## AlYO3 (001) [No. 62], 5.2 Å film
BEEF-vdW results
CBM depth below vacuum: 2.8 eV

## NaO (110) [No. 64], 10.7 Å film
r²SCAN results
CBM depth below vacuum: 0.9 eV

## Ca2CdAsSb [Cmc21], (100) surface, 4.4 Å film
WC results
CBM depth below vacuum: 2.9 eV

## Ga2InTe3, neutral antisite gallium on the tellurium sublattice (site 6 of 6) in a sheet, 36-atom cell
HSE03 results
remark: doubtful
CBM depth below vacuum: 4.6 eV

## La2GeI2, 2D form
LDA results
CBM depth below vacuum: 4.9 eV

## HfS2 [No. 166], 2D form, 3 layers
r²SCAN+rVV10 results
CBM depth below vacuum: 5.2 eV

## VMgI4, neutral antisite iodine on the vanadium sublattice in a sheet, 36-atom cell
PBEsol results
CBM depth below vacuum: 4.6 eV

## AlB5N6 (100) [No. 5], 4.0 Å film
TASK results
CBM depth below vacuum: 5.4 eV

## Bi2CaO4 (010) [No. 12], 8.8 Å film
vdW-DF-C09 results
CBM depth below vacuum: 3.0 eV

## Ta3TeI7 [No. 186], 2D form, 2 layers
HSE06+D3(BJ) results
remark: doubtful
CBM depth below vacuum: 5.0 eV

## HCdOF (010) [No. 31], 11.0 Å film
HSE12s results
CBM depth below vacuum: 4.0 eV

## In5N3As2 [R-3m], (11-20) surface, 5.2 Å film
HSE06 results
remark: doubtful: this k-mesh is coarse for a metal
CBM depth below vacuum: 3.8 eV

## BPSe4 (100) [No. 82], 8.4 Å film
WC results
CBM depth below vacuum: 5.0 eV

## K2HgGeSe4 [I-42m], (100) surface, 7.9 Å film
r²SCAN results
CBM depth below vacuum: 3.4 eV

## ordered MgSe0.5Te0.5 (11-20) [No. 160], 10.9 Å film
PBEsol results
CBM depth below vacuum: 3.5 eV

## GaHgTeI, cadmium substitutional on gallium in a sheet, 1 in 9
HSE06 results
remark: doubtful
CBM depth below vacuum: 5.1 eV

## Rb2LiAs [Cmcm], (010) surface, 20.5 Å film
r²SCAN results
CBM depth below vacuum: 2.5 eV

## NaCsPo (100) [No. 129], 8.0 Å film
TASK results
CBM depth below vacuum: 0.5 eV

## ordered InGa0.5Al0.5S3 (110) [No. 15], 8.3 Å film
PBEsol results
CBM depth below vacuum: 4.5 eV

## TiGeO4 (100) [No. 119], 5.6 Å film
r²SCAN results
CBM depth below vacuum: 4.4 eV

## ZnPS3, neutral S vacancy (site 2 of 3) in a sheet, 30-atom cell
PBEsol results
remark: doubtful
CBM depth below vacuum: 3.8 eV

## YZnAsO [R-3m], (11-20) surface, 9.8 Å film
LDA results
CBM depth below vacuum: 3.2 eV

## CsCdBiBr6 [P312], (11-20) surface, 10.9 Å film
HSE06 results
CBM depth below vacuum: 3.4 eV

## In3Ga2P4Sb [R3m], (11-20) surface, 4.1 Å film
N12-SX results
CBM depth below vacuum: 3.3 eV

## ordered MoS0.6Se1.4 [No. 8], 2D form, 2 layers
r²SCAN results
remark: doubtful
CBM depth below vacuum: 4.2 eV

## HgTlCl3 (001) [No. 62], 13.9 Å film
r²SCAN results
CBM depth below vacuum: 3.5 eV

## ordered Hf0.5Ti0.5PtSe4, 2D form
AM05 results
remark: doubtful
CBM depth below vacuum: 4.5 eV

## CdLiRbS2 (010) [No. 12], 4.2 Å film
r²SCAN+D3(BJ)-ATM results
CBM depth below vacuum: 2.1 eV

## B2PSb [R3m], (11-20) surface, 6.9 Å film
LDA results
CBM depth below vacuum: 4.9 eV

## Al2PAs, (110) film, about 8 Å thick, with N for the outermost As
SCAN+rVV10 results
CBM depth below vacuum: 3.9 eV

## CoI2O6 [P21], (001) surface, 9.3 Å film
HSE12 results
CBM depth below vacuum: 2.1 eV

## InScYN3 (100) [No. 129], 9.9 Å film
HSE06 results
CBM depth below vacuum: 2.7 eV